Calculated properties

monoclinic Sn₃F₈ (tritin octafluoride) [#14] | G0W0@r2SCAN | calculated difference between the direct and fundamental G0W0 band gaps without excitonic effects 0.19 eV
Y3In [P63/mmc], (10-11) surface | DFT (r2SCAN) | electron work function 3.09 eV
tetragonal GeNbSb [#129], interstitial neon | DFT (r2SCAN) | Ne binding energy (one added atom) -5.79 eV | ΔV on adding one Ne atom 17.5 Å^3 | ΔM_tot of the cell on adding one Ne atom 0.00 μB
triclinic BiO₁₁Sr₂V₃ [#2], (001) surface plane | the study of adsorption in HSE06+D4 (starting from r2SCAN's structures) | H adsorption energy (HSE06+D4) -0.25 eV
tetragonal Nb₅Sb₄ [#87], (110) surface plane | DFT (r2SCAN) (remark: on (110), O next to Nb, H to Nb and Sb) | ΔE‡_diss(H₂O*, r²SCAN) 1.22 eV | r2SCAN H₂O(g) dissociative chemisorption barrier 0.50 eV | transition-state energy ETS for dissociative adsorption of H₂O (r²SCAN) 0.502 eV
GdIrGe [Pnma] | DFT (r2SCAN) | magnetic moment per atom 0.00 μ_B/atom
orthorhombic AuEr₂ [#62] | DFT (r2SCAN) | B0 73 GPa
monoclinic C₂NY₆ [#12] | DFT (r2SCAN) | crystal density 4.71 g/cm^3 | formation energy with respect to competing phases 21 meV per atom | cohesive energy of the solid 5.66 eV per atom | DOS at the Fermi level 0.54 per eV per atom